Simulation summary

According to HISS + one-dimensional multiphonon theory with HSE06 coupling, F on O's site in cubic Sc2O3 [Ia-3] (net spin 1 μB at charge 0 and 0 μB at charge -1) (remark: such values missed their lab check badly, and real capture can be far faster) has a σ_n (direct multiphonon, 300 K, q = 0) of 1.3e-16 cm². According to rev-vdW-DF2, the reaction CH3OH* → CH2OH* + H* on Mo(110) precovered with 2.3 acac per nm² (1.75 nm² cell, acac: acetylacetonate) (remark: this method missed its lab check on clean surfaces' barriers; the layer has a lower arrangement that the search missed; the barrier may be too high, as the path starts above the reactants' lowest state; the clean surface's cell may differ in width) has a change in apparent activation energy relative to the clean surface, both measured from the gas phase of 0.41 eV. At the transition-state theory on HSE06-D3(BJ)//r2SCAN+rVV10 with a ωB97M-V cluster correction level, the reaction SiH3(g) + H* → SiH4(g) (abstraction by a radical) at a surface C atom on H-passivated diamond(111) (cell cross-section 0.88 nm² parallel to the surface) (remark: r2SCAN+rVV10 missed its lab check on barriers) shows a lg(r/s⁻¹) per free surface site, gas → TS, 1 Torr, 700 °C of 1.8, a lg(r/s⁻¹) per free surface site, gas → TS, 1 Torr, 900 °C of 2.4 and a lg(r/s⁻¹) per free surface site, gas → TS, 1 Torr, 1100 °C of 2.8. At the RPBE//rev-vdW-DF2 level, the reaction Al(CH3)(Cp)* → Al(Cp)* + CH3* on Al/Ru-terminated RuAl(110) (remark: this method puts whole depositions too far uphill; an adsorbate's ring lies on the surface, and has nearly left its metal) shows a ΔE_r (each adsorbed species calculated separately) of 0.61 eV.